Simulation summary

compound & space group & method & energy of formation [eV per atom] \\
\hline
Sc3CoRu2 & Cmmm & r2SCAN meta-GGA & -0.48 \\